First-principles data

| formula | space group | theory | hull distance [meV/atom] | atomization energy per atom [eV atom⁻¹] | ρ [g/cm³] | DFT+SOC formation energy [eV atom⁻¹] |
|---|---|---|---|---|---|---|
| rhombohedral NpLa3Tl3S8 | R-3m | r2SCAN+rVV10 | 64 | 5.02 | 5.59 | -1.705 |